Calculated properties

At the r2SCAN ΔSCF level, an In atom (with a share of the trapped electrons; neighbours O at 2.21, 2.21, 2.24 and 2.29 Å; nearest metal In at 3.14 Å; 1.76 Å from the defect) at an O vacancy (charge 0; the missing O was bonded to 3 In; nearest metals In at 1.8 Å, In at 1.9 Å, In at 2.3 Å, Ga at 3.2 Å and Zn at 3.6 Å) in InGaZnO4 (amorphous, low density, 4.75 g/cm³) (remark: not checked against measurements; a learned potential made the glass) shows an In 3d core-level binding energy shift relative to the In average in the defect-free film of -0.21 eV.